DFT results

At the PBE level, rhombohedral GaPdO2 (R-3m, #166) shows a spin polarization of the current (negative for minority spin) of 0.0 % and a difference between the maximum and minimum plasma frequencies of 3.32 eV.
According to r2SCAN+rVV10, hexagonal ordered CsZnAs0.5P0.5 (P-6m2, #187) has a total magnetic moment per atom of 0.00 μ_B/atom.
According to r²SCAN, trigonal In5Ti2C (P-3m1, #164) has a volume per atom of 20.3 Å³ per atom.
At the phonons alone in r2SCAN, at 300 K level, tetragonal PtRh3P2 (P-4m2, #115) shows a mean free path of conduction electrons at 300 K with the r2SCAN meta-GGA of 36.4 nm.
At the r²SCAN level, tetragonal GaLi (P4/mmm, #123) shows a total magnetic moment per atom of 0.00 μ_B/atom.
At the r²SCAN level, cubic Sn2Pd3NiTm2 (Pn-3m, #224) shows a mass density of 10.94 g cm⁻³, a ΔE vs. competing phases of 40 meV atom⁻¹ and a DOS(EF) of 0.47 per eV per atom.
According to optB86b-vdW, K2SnI2F2 (I4/mmm) has a ΔHf of -1.85 eV atom⁻¹.
At the Boltzmann equation in r2SCAN level, trigonal ZrHfN2Se (P-3m1, #164) (temperature: 300) shows an average κL at 300 K (BTE, r2SCAN) of 12.78 W/(m·K), a mean relative phonon linewidth at 300 K (r2SCAN) of 0.7 % and a relative coherence contribution to the lattice thermal conductivity at 300 K (BTE, r2SCAN) of 2 %.
According to r2SCAN+rVV10, scheelite-type W2BiNaO8 (I-4, #82) has a lowest zone-center optical phonon frequency of 71 1/cm and a frequency of the highest optical mode at the Γ point (LO–TO splitting included) of 919 1/cm.
At the r2SCAN+rVV10 level, cubic ThCs2I6 (Fm-3m, #225) shows a mass density of 4.91 g cm⁻³, a ΔE vs. competing phases of -60 meV atom⁻¹ and a cohesion energy of 3.50 eV atom⁻¹.
At the a learned potential, quasi-harmonic to first order, on a structure that the potential relaxed and DFT didn't level, cubic Pd4Y3Li4Sb4 (P-43m, #215) shows an average linear thermal expansion coefficient at 300 K (machine-learning potential) of 13.2 ppm/K, an average coefficient of linear thermal expansion between 300 and 1000 K from a machine-learned interatomic potential of 13.9 ppm/K, a Grüneisen parameter γ at 300 K (MLIP) of 1.69, a (∂P/∂T)_V at 300 K from a machine-learned interatomic potential of 3.37 MPa/K, a MLIP-predicted coefficient of thermal expansion αa at 300 K of 13.2 ppm/K and an αb (300 K, MLIP) of 13.2 ppm/K.
According to PBEsol, ScNb2B6 (P6/mmm) has a volume per atom of 9.3 Å³ per atom.
At the r²SCAN level, SrTiGe3 (P63/mmc) shows a volume per atom of 21.0 Å³ per atom.
According to HSE06, calcite-type GaBO3 has a total magnetic moment per atom of 0.00 μ_B/atom.
At the r2SCAN+D4 level, tetragonal NF6H (I-4m2, #119) shows a total magnetic moment per atom of 0.00 μ_B/atom.
At the HSE06 level, Cu2O (Pn-3m) shows a calculated band gap Eg of 1.96 eV. In the lab, it shows a band gap of 2.2 eV (direct).
According to r2SCAN+rVV10, PtBrCl2 (C2/m) has a total magnetic moment per atom of 0.00 μ_B/atom.
At the r2SCAN+rVV10 level, tetragonal VCu2AgTe4 (P-42m, #111) shows a ΔHf of -0.24 eV atom⁻¹.
According to r²SCAN, CsMgF3 (Pm-3m) (remark: without LO-TO splitting) has a highest phonon wavenumber at q = 0 (without LO–TO splitting) of 303 1/cm.
According to phonons alone in r2SCAN, at 300 K, hexagonal Sc2NS (P63/mmc, #194) has a mean free path of conduction electrons at 300 K with the r2SCAN meta-GGA of 5.8 nm.
According to r²SCAN, ZrMoC2 (P63/mmc) has a mass density of 7.68 g cm⁻³, a ΔE vs. competing phases of -8 meV atom⁻¹, a cohesion energy of 7.23 eV atom⁻¹ and a DOS(EF) of 0.03 per eV per atom.
At the r²SCAN level, tetragonal SnIn2Sr (P4/mmm, #123) shows a mass density of 6.41 g cm⁻³, a ΔE vs. competing phases of 91 meV atom⁻¹, a cohesion energy of 2.86 eV atom⁻¹ and a DOS(EF) of 0.52 per eV per atom.
According to PBEsol with the coupling to phonons, LaPdSn (P-62m) has an electronic heat capacity coefficient γel of 2.12 mJ/(mol K²).
According to r²SCAN, NdNi4As3 (P4/mmm) has a ΔHf of -0.60 eV atom⁻¹.
According to r²SCAN, theta-Ga2Cu has a mass density of 7.40 g cm⁻³, a ΔE vs. competing phases of 20 meV atom⁻¹, a cohesion energy of 3.27 eV atom⁻¹ and a DOS(EF) of 0.23 per eV per atom.
At the r2SCAN+rVV10 level, rhombohedral Ag3TeI (R3, #146) shows a mass density of 7.32 g cm⁻³, a ΔE vs. competing phases of 24 meV atom⁻¹ and a cohesion energy of 2.82 eV atom⁻¹.
At the the Wannier-Mott model (on r2SCAN's masses and permittivity) level, monoclinic Hg2PCl2 (C2/m, #12) shows an effective Bohr radius of the Mott-Wannier exciton of 10.0 Å and an exciton binding energy in the hydrogenic Wannier model of 0.114 eV.
At the r²SCAN level, trigonal BeV2Ti2C4 (P3m1, #156) shows a ΔHf of -0.67 eV atom⁻¹.
At the r²SCAN level, trigonal MgLa2 (P-3m1, #164) shows a ΔHf of -0.03 eV atom⁻¹.
According to r²SCAN, ScIrC (P213) has a total magnetic moment per atom of 0.00 μ_B/atom.
According to LDA, BaOs2As2 (I4/mmm) has a ΔHf of -0.39 eV atom⁻¹.
At the r2SCAN+rVV10 level, monoclinic ZnNa2GeSe4 (Pc, #7) shows a ΔHf of -0.85 eV atom⁻¹.